Calculated properties

We ran r²SCAN on Sb substituting for P in wurtzite BP [P63mc] (1 in 36) and found that its substitution energy is 2.64 eV. We ran HSE06 on ordered Hf₁.₅Zr₀.₅BiP(112̄0) [No. 156] (9.5 Å thick) (remark: doubtful: it includes the strain energy of another functional's geometry) and found that its surface energy is 1.53 J/m2. We ran r2SCAN+D4+SOC on K₂AgAuTe₂(112̄0) [No. 187] (4.7 Å thick) and found that its electron affinity is 2.02 eV. We ran r²SCAN on an Ag dopant on a Mg site in Mg₂InSbN₄ [No. 31] (1 out of 16) and found that its lattice constant a is 6.827 Å, its lattice constant b is 5.975 Å, its lattice constant c is 5.501 Å, its mean distance from the doped site to its 4 nearest neighbours is 2.255 Å and its change in volume per atom is 0.732 %. We ran r2SCAN+D3(BJ) on Ti2CN [P-1] and found that its density of states within about 0.4 eV of the Fermi level is 0.303 states/eV per atom. We ran SevenNet-l3i5 (machine-learned potential) on a Bi dopant on a Te site (next to 3 Hg and 1 Zn) in ordered Hg₀.₅Zn₀.₅Te [No. 31] (1 out of 16) and found that its substitution energy is 0.82 eV. We ran r²SCAN on an As dopant on a P site in Cr₄GeC₂P [No. 187] (1 out of 4) and found that its substitution energy is 0.84 eV. We ran LDA on the (100) surface of SrTe3 [P-421m] (11.6 Å film) (remark: doubtful: it includes the strain energy of another functional's geometry) and found that its surface energy is 0.30 J/m2. We ran PBEsol on a (110)-oriented surface of molybdenum diarsenide (MoAs₂) [No. 36] (9.3 Å thick) and found that its surface energy is 1.72 J/m2. We ran PET-OMat-S (machine-learned potential) on Nb6SnPb [Pm-3] and found that its shear modulus (Hill average) is 16.05 GPa, its Young's modulus (Hill average) is 46.37 GPa, its highest zone-centre vibration of the computed cell is 184.2 cm⁻¹, its energy of mixing from Nb3Sn and Nb3Pb in the Pm-3n structure is 0.313 meV/atom, its Poisson's ratio (Hill average) is 0.445 and its longitudinal speed of sound in a polycrystal is 4.113 km/s. When Nb₄W₂RuCu [No. 166] is calculated with r2SCAN+SOC, the density of states within about 0.4 eV of the Fermi level is 0.552 states/eV per atom. When Sn substituting for In (site 1 of 2) in In3Te4 [R-3m] (1 in 12) is calculated with vdW-DF-C09 (remark: doubtful: it includes the strain energy of another functional's geometry), the substitution energy is 0.06 eV. We ran HSE12s on a slab cut parallel to the (100) plane of HfVGa (~9 Å thick, indexed on the ordered crystal's axes, outermost Ga replaced by Al) and found that its computed band gap is 0.00 eV. We ran PET-OMat-S (machine-learned potential) on ordered Sc₀.₄In₀.₂Ga₀.₄N [No. 12] and found that its lowest optical phonon at the zone centre (negative if imaginary) is -125.7 cm⁻¹. When the (001) surface of Au2Cu [I4/mmm] (11.4 Å film) is calculated with TASK, the computed band gap is 0.00 eV. We ran HISS on a free-standing 2D crystal of NpSeO₅ and found that its electron affinity is 4.13 eV.